crystal & space group & system & theory & result \\
\hline
MgSi0.25Ge0.75P2 & I-42d & random alloy & r2SCAN & mean nearest neighbour distances (Si–P) 2.26 Å; mean nearest neighbour distances (Ge–P) 2.33 Å \\
MgxZn1−xSiAs2 (x = 0.1) & I-42d, no. 122 & random mixed crystal & r2SCAN & mean nearest neighbour distances (Mg–As) 2.56 Å; mean nearest neighbour distances (Zn–As) 2.45 Å \\
CaFexMg1−xSi2O6 (x = 0.25) & C2/c, no. 15 & random mixed crystal & r2SCAN+U & mean nearest neighbour distances (Fe–O) 2.13 Å; mean nearest neighbour distances (Mg–O) 2.08 Å \\
ZnSnxSi1−xP2 (x = 0.5) & I-42d, no. 122 & random mixed crystal & r2SCAN & mean nearest neighbour distances (Sn–P) 2.50 Å; mean nearest neighbour distances (Si–P) 2.28 Å \\
ScAg2Au2 & I4/m, no. 87 & random mixed crystal & r2SCAN & mean nearest neighbour distances (Sc–Ag) 2.96 Å; mean nearest neighbour distances (Sc–Au) 2.89 Å; mean nearest neighbour distances (Ag–Ag) 2.91 Å; mean nearest neighbour distances (Ag–Au) 2.92 Å; mean nearest neighbour distances (Au–Au) 2.96 Å \\
HfSSe & P-3m1, no. 164 & random mixed crystal & r2SCAN+rVV10 & mean nearest neighbour distances (Hf–S) 2.54 Å; mean nearest neighbour distances (Hf–Se) 2.67 Å \\
Sr2Cu0.25Pd0.75O3 & Immm, no. 71 & random mixed crystal & r2SCAN & mean nearest neighbour distances (Cu–O) 1.95 Å; mean nearest neighbour distances (Pd–O) 2.03 Å \\
Ba2Mn0.25Zn0.75ReO6 & Fm-3m & random alloy & r2SCAN+U & mean nearest neighbour distances (Mn–O) 2.16 Å; mean nearest neighbour distances (Zn–O) 2.13 Å \\
PbxCa1−xS (x = 0.745) & Fm-3m, no. 225 & random mixed crystal & r2SCAN+rVV10 & mean nearest neighbour distances (Pb–S) 2.97 Å; mean nearest neighbour distances (Ca–S) 2.87 Å \\
BeTe1−xSex (x = 0.892) & F-43m, no. 216 & random mixed crystal & r2SCAN & mean nearest neighbour distances (Be–Te) 2.39 Å; mean nearest neighbour distances (Be–Se) 2.24 Å \\
CdSnxGe1−xAs2 (x = 0.1) & I-42d, no. 122 & random mixed crystal & r2SCAN+rVV10 & mean nearest neighbour distances (Sn–As) 2.59 Å; mean nearest neighbour distances (Ge–As) 2.44 Å \\
MgxTb1−xS (x = 0.233) & Fm-3m, no. 225 & random mixed crystal & r2SCAN & mean nearest neighbour distances (Mg–S) 2.66 Å; mean nearest neighbour distances (Tb–S) 2.77 Å \\
BaZr0.476Sn0.524O3 & Pm-3m & random alloy & r2SCAN & mean nearest neighbour distances (Zr–O) 2.09 Å; mean nearest neighbour distances (Sn–O) 2.07 Å \\
CoxMn1−xSi (x = 0.5) & P2_13, no. 198 & random mixed crystal & r2SCAN & mean nearest neighbour distances (Co–Co) 2.73 Å; mean nearest neighbour distances (Co–Mn) 2.76 Å; mean nearest neighbour distances (Co–Si) 2.38 Å; mean nearest neighbour distances (Mn–Mn) 2.72 Å; mean nearest neighbour distances (Mn–Si) 2.41 Å \\
MnIr0.25Pd0.75 & P4/mmm & random alloy & r2SCAN & mean nearest neighbour distances (Mn–Ir) 2.68 Å; mean nearest neighbour distances (Mn–Pd) 2.70 Å; mean nearest neighbour distances (Ir–Ir) 2.80 Å; mean nearest neighbour distances (Ir–Pd) 2.84 Å; mean nearest neighbour distances (Pd–Pd) 2.83 Å \\
Cr0.75Fe0.25B4 & Pnnm & random alloy & r2SCAN & mean nearest neighbour distances (Cr–B) 2.16 Å; mean nearest neighbour distances (Fe–B) 2.16 Å \\